{"formula": "ilmenite NiTiO3", "sg": "R-3", "case": "Al substituting for Ni, 1 in 8", "xc": "r2SCAN+rVV10", "net spin moment of the cell [μB]": 13, "largest spin moment on one atom [μB]": 1.583}
{"formula": "WGeSi", "sg": "I4mm", "case": "bismuth on the germanium site, 1 out of 9", "xc": "PBE", "remark": "doubtful: it includes the strain energy of another functional's geometry", "substitution energy [eV]": 3.22}
{"formula": "CaMg2", "sg": "P63/mmc", "case": "Hf substituting for Ca, 1 in 12", "xc": "PBEsol", "remark": "doubtful", "substitution energy [eV]": 1.81}
{"formula": "Ga9In3Te2SeS9", "sg": "P31m", "xc": "MACE-MPA-0+D3(BJ) (machine-learned potential)", "formation energy [eV/atom]": -0.59}